Computed values

amorphous InGaZnO4, O atom (bonded to 1 In, 1 Ga and 1 Zn; 3.99 Å from the defect) at an O vacancy holding two H (charge 0; as two H on metals; the missing O was bonded to 2 In, 1 Ga and 1 Zn; nearest metals In at 2.1 Å, Zn at 2.2 Å, Ga at 2.3 Å, In at 2.6 Å and Zn at 3.0 Å); r²SCAN (remark: not checked against measurements; a learned potential made the glass; with the core hole its sign may differ); initial-state contribution to the O 1s binding energy shift from the average over O atoms in the defect-free film: -0.56 eV; initial-state O 1s core-level shift (CLS) from the same atom's binding energy in the pristine structure: 0.02 eV